Formula & Space group & Case & Theory & Remark & Result \\
\hline
SiH2I2 adsorbed on hydroxylated α-quartz SiO2(0001) with 9.7 geminal OH groups per nm² & - & undissociated, 0.70 molecules/nm² & rev-vdW-DF2//r²SCAN+rVV10 & the same calculation in r2SCAN+rVV10 missed its lab check & energy of adsorption, negative when adsorption is favorable -0.37 eV \\
gas-phase dissociation AlMe(OtBu) → Al(OtBu) + CH3 & - & - & B2GP-PLYP-D3(BJ)//ωB97X-D3(BJ) & not checked against measurements & bond cleavage energy at 0 K 1.33 eV \\
Si–Si bond cleavage by water in the Si cluster model Si(OH)3-SiH3 in the aqueous phase & - & +4 explicit H2O, pure H2O, associative & ωB97M-V/SMD//B3LYP-D4 & this method missed its lab check; in ωB97M-V/SMD it lies below a neighboring minimum, so is no barrier from that side & first transition-state free energy referenced to the reactants at infinite separation (silicon–oxygen bond formation, 25 °C) 52.2 kJ/mol \\
the gas-phase ion-pair formation e⁻ + TiF4(OMe2) → TiF4⁻ + Me2O⁺ + e⁻ & - & - & PBE0-D3(BJ)//ωB97X-D3(BJ) & not checked against measurements & 0 K thermochemical threshold energy 8.58 eV \\
Ru(0001) (clean surface) & - & reaction [C5H14NSi]* + HfCp2Cl2 → Cl* + [C5H14NSi]Hf(C5H5)2Cl* (HfCp2Cl2 = dichlorobis(cyclopentadienyl)hafnium) at a full inhibitor layer of (dimethylamino)trimethylsilane (bound by SiMe3(NMe2) → SiC5H14N* + ½ H2; 1.9 per nm²), 1.57 nm² supercell, gas pressure 10 Pa & transition-state theory on optB88-vdW//r²SCAN+rVV10 & not checked against measurements; an unconfirmed saddle; the product can fall back, so it assumes a further step that takes 1 s; with estimated vibrations & log10 of the net turnover frequency in s⁻¹ at 150 °C, neglecting competing reactions -12.7; log10 of the net turnover frequency in s⁻¹ at 250 °C, neglecting competing reactions -13.0; log10 of the net turnover frequency in s⁻¹ at 350 °C, neglecting competing reactions -13.2 \\
aqueous-phase reaction Si(GeH3)2(OH)-SiH3 + F⁻ (Si–Si cleavage, SiGe cluster model) & - & extra explicit waters: 3, etchant: 1 M, mechanism: associative & ωB97M-V/SMD//B3LYP-D4 & this method missed its lab check & Δ‡G at 25 °C (greatest increase from the reactants or any preceding local minimum) 67.0 kJ/mol; log10 of the per-bond transition state theory rate in s⁻¹ at 25 °C in 1 M etchant 1.0; per-bond log_10(k_TST/L mol⁻¹ s⁻¹) at 25 °C in the dilute limit 1.0 \\
gas-phase reaction Cu(hfac)(CO) → Cu(hfac) + CO & - & hfac: hexafluoroacetylacetonato & a collision-limit estimate on PBE0-D3(BJ) & not checked against measurements & log₁₀ of the upper-bound high-pressure-limit rate coefficient in s⁻¹ at 200 °C 0.0; log₁₀ of the upper-bound high-pressure-limit rate coefficient in s⁻¹ at 300 °C 3.1; log₁₀ of the upper-bound high-pressure-limit rate coefficient in s⁻¹ at 400 °C 5.2 \\
bare W(110) & - & surface W atom (bonded to 10 W, and to S of the adsorbate; level with the adsorbate-free surface's top heavy atom; one of 2 alike) beside reacted HexSH (split into C6H13S (on W) and H (on W)), coverage 0.88 per nm² & r²SCAN on r²SCAN+rVV10 geometries & other products may be lower & net Bader charge of the tungsten atom in the ground state 0.14 e; net Bader charge of the core-ionized tungsten atom, core-hole charge included -0.43 e; difference between the highest and lowest initial-state W 4f7/2 shifts of like atoms 0.06 eV \\
gas-phase H-loss channel [SbH2(NH2)]⁺ → [SbH(NH2)]⁺ + H & - & - & ωB97M-V//ωB97X-D3(BJ) & not checked against measurements & E_diss at 0 K 1.37 eV \\
hafnon (HfO4Si) & - & interstitial As diffusion, path: the lowest for long-range travel along one line, charge -1 & DFT (r2SCAN) & a rival form or path lies close; not checked against measurements & lowest principal value of the migration dipole tensor, P_saddle − ⟨P_ground⟩ with the ground state averaged over its orientations (positive when it dilates the lattice) -12.6 eV; middle eigenvalue of ΔP = P_saddle − ⟨P_ground state⟩, with ⟨ ⟩ the average over orientations (positive for lattice expansion) -3.3 eV; largest principal value of the saddle-point elastic dipole tensor relative to the orientationally averaged ground-state dipole tensor (positive for lattice expansion) 12.1 eV \\
gaseous SiHMeCl⁺ & - & singlet, cation of: chlorohydrido(methyl)silicon & ωB97X-D3(BJ) & - & Hirshfeld charge q(Si) 0.73 e; Hirshfeld charge on the terminal H atom bonded to the central Si 0.02 e; methyl ligand charge (Hirshfeld) 0.15 e; Hirshfeld charge q(Cl) 0.10 e \\
B2Ir5Sc2Si & #127 & DFT-r2SCAN optimised crystal structure & LAK + Boltzmann transport with a constant mean free path & the same calculation in r2SCAN missed its lab check; so anisotropic that a polycrystal's value can lie far from the mean & ordinary low-field Hall coefficient R_H for B ∥ a at 295 K (negative for electrons) -2.92 ×10⁻¹⁰ m³/C; weak-field ordinary Hall constant at 295 K for a c-axis field (positive if hole-like) -12.9 ×10⁻¹⁰ m³/C; ordinary Hall coefficient R_0 in the weak-field limit at 295 K, averaged over directions (negative for electron-like carriers) -6.24 ×10⁻¹⁰ m³/C \\